| Crystal | Space group | Method | Result | lab value |
|---|---|---|---|---|
| Sc4SnS8 | C2/m | r2SCAN | mean linear thermal expansion coefficient at room temperature within the full quasi-harmonic approximation (r2SCAN) 9.9 ppm/K; degree of cancellation of the positive thermal expansivity contribution by negative-γ phonon modes at room temperature (r2SCAN meta-GGA) 0.00 % | - |
| ScNi | Pm-3m | r2SCAN | mean linear thermal expansion coefficient at room temperature within the full quasi-harmonic approximation (r2SCAN) 12.7 ppm/K; degree of cancellation of the positive thermal expansivity contribution by negative-γ phonon modes at room temperature (r2SCAN meta-GGA) 0.00 %; estimated high-temperature thermal pressure coefficient (r2SCAN) 4.25 MPa/K | - |
| Ba6Mg23Si | Fm-3m | r2SCAN | mean linear thermal expansion coefficient at room temperature within the full quasi-harmonic approximation (r2SCAN) 22.1 ppm/K; degree of cancellation of the positive thermal expansivity contribution by negative-γ phonon modes at room temperature (r2SCAN meta-GGA) 1 %; thermal pressure coefficient αK_T in the Dulong–Petit limit from r2SCAN 1.64 MPa/K | - |
| 2H-CuAlO2 | P6_3/mmc | r2SCAN | mean linear thermal expansion coefficient at room temperature within the full quasi-harmonic approximation (r2SCAN) 6.6 ppm/K; degree of cancellation of the positive thermal expansivity contribution by negative-γ phonon modes at room temperature (r2SCAN meta-GGA) 0.00 %; ratio of lattice thermal conductivity to coefficient of linear thermal expansion at room temperature (r2SCAN) 9.74 MW/m | CuAlO2 (delafossite, R-3m): linear thermal expansion coefficient = 11.2 10⁻⁶/K (along a, 298 to 1273 K) |